First-principles data

Q: What does rev-vdW-DF2//r2SCAN+rVV10 give for the reaction HfCp(NMe2)3 → C11H22HfN3* + H* (by C-H scission; HfCp(NMe2)3 = (cyclopentadienyl)tris(dimethylamido)hafnium) at a full inhibitor layer of methanethiol (bound by MeSH → CH3S* + ½ H2; 8.1 per nm²) on W(110) (clean surface) (A = 1.48 nm² per cell) (remark: not checked against measurements)?
A: The ΔE_TS (vs. separated reactants) is 2.98 eV, the reaction barrier from the adsorbed state is 3.60 eV and the ΔE_TS, inhibited minus uninhibited surface, each at its best site is 5.64 eV.

Task: estimate the HSE06-D3(BJ)//r2SCAN+rVV10 result for the reaction O-H* + SiH3Cl → O-SiH3* + HCl on amorphous Al2O3 with 7.2 OH per nm² (1.11 nm² cell) (remark: r2SCAN+rVV10 missed its lab check on barriers; a higher saddle may lie on the way; one patch of a glass that a learned potential made; other bonds change too; the saddle may be that of another motion; the slab has a lower form).
Answer: ΔE_TS (vs. separated reactants) -0.46 eV

Q: What does r2SCAN+rVV10 give for the reaction O-H* + Ru(acac)3 → O-Ru(acac)2* + Hacac (Ru(acac)3 = tris(acetylacetonato)ruthenium) at a full inhibitor layer of bis(dimethylamino)dimethylsilane (bound by SiMe2(NMe2)2 + H* → SiC4H12N* + C2H7N; 2.1 per nm²) on a-SiO2 (4.1 OH/nm²) (A = 1.45 nm² per cell) (remark: not checked against measurements; one patch of a glass that a learned potential made; the slab has a lower form)?
A: The ΔE_TS (vs. separated reactants) is 2.24 eV, the energy change of reaction from isolated reactants to adsorbed products is 1.62 eV and the reaction energy from the separated reactants to the separated products is 1.59 eV.

Q: What does HSE06-D3(BJ)//r2SCAN+rVV10 give for the reaction [C2H3O2]* + Mo(NtBu)2(NMe2)2 → NMe2* + [C2H3O2]Mo(NtBu)2(NMe2) (Mo(NtBu)2(NMe2)2 = bis(tert-butylimido)bis(dimethylamido)molybdenum) at a full inhibitor layer of acetic acid (bound by AcOH + NH2* → C2H3O2* + NH3; 4.3 per nm²), less one molecule per cell, on non-crystalline Si3N4 with 4.3 surface NH2 and 4.3 surface NH per square nanometer (A = 1.16 nm² per cell) (remark: not checked against measurements; an unconfirmed saddle; its edge-sharing tetrahedra may be unusually reactive; one patch of a glass that a learned potential made; the slab has a lower form)?
A: The ΔE_TS (vs. separated reactants) is 1.39 eV and the reaction barrier from the adsorbed state is 2.42 eV.

Task: estimate the rev-vdW-DF2//r2SCAN+rVV10 result for the reaction Hf(MeCp)2Me(OMe) → C14H19HfO* + H* (by C-H scission; Hf(MeCp)2Me(OMe) = methoxo(methyl)bis(methylcyclopentadienyl)hafnium) at a full inhibitor layer of ethanol (bound by EtOH → C2H5O* + ½ H2; 5.7 per nm²), less one molecule per cell, on Ru(0001) (clean surface) (A = 1.57 nm² per cell) (remark: not checked against measurements; an unconfirmed saddle; the inhibitors move aside, over an unknown barrier).
Answer: ΔE_TS (vs. separated reactants) 0.41 eV, reaction barrier from the adsorbed state 0.97 eV and ΔE_TS, inhibited minus uninhibited surface, each at its best site 2.13 eV

Q: What does optB88-vdW//r2SCAN+rVV10 give for the reaction MoO2Cl2 → MoO2Cl2* (between the inhibitors) at a full inhibitor layer of butyltrihydroxysilane (bound by Si(nBu)(OH)3 → SiC4H11O3* + ½ H2; 5.6 per nm²), less one molecule per cell, on bare TiN(100) (1.78 nm² cell) (remark: not checked against measurements; the top may be a constrained point on the way into the layer)?
A: The ΔE_TS (vs. separated reactants) is -0.42 eV and the reaction barrier from the adsorbed state is 0.62 eV.

Q: What does rev-vdW-DF2//r2SCAN+rVV10 give for the reaction O-H* + HfCp(NMe2)3 → O-Hf(C5H5)(NMe2)2* + HNMe2 (HfCp(NMe2)3 = (cyclopentadienyl)tris(dimethylamido)hafnium) at a full inhibitor layer of hexafluoroacetylacetone (enol) (bound by Hhfac + OH* → C5HO2F6* + H2O; 2.5 per nm²) on a-HfO2 (6.7 OH/nm²) (A = 1.19 nm² per cell) (remark: not checked against measurements; from a constrained structure, not a true saddle; one patch of a glass that a learned potential made)?
A: The ΔE_TS (vs. separated reactants) is 4.34 eV, the reaction barrier from the adsorbed state is 4.95 eV and the ΔE_TS, inhibited minus uninhibited surface, each at its best site is 5.75 eV.

Q: What does r2SCAN+rVV10 give for the reaction [C4H10O3P]* + Mo(CO)6 → [C4H10O3P]Mo(CO)5* + CO at a full inhibitor layer of butylphosphonic acid (bound by BuPO3H2 → PC4H10O3* + ½ H2; 5.9 per nm²) on Mo(110) (clean surface) (A = 1.54 nm² per cell) (remark: not checked against measurements; from a constrained structure, not a true saddle)?
A: The ΔE_TS (vs. separated reactants) is 5.95 eV and the reaction barrier from the adsorbed state is 6.32 eV.

Task: estimate the r2SCAN on r2SCAN+rVV10 geometries result for the reaction Si-CH3 + H2O → Si-OH + CH4 of one molecule with one Si-CH3 bond in Si36N22C28H54 model of a-SiCN:H at 39 at% H (minimum from a search over such bonds) (remark: barely checked against measurements; the glass is a bond-switching model; probably about 0.2 eV too low, to judge by coupled cluster on molecules).
Answer: TS energy (relative to the isolated molecule and bare glass) 1.53 eV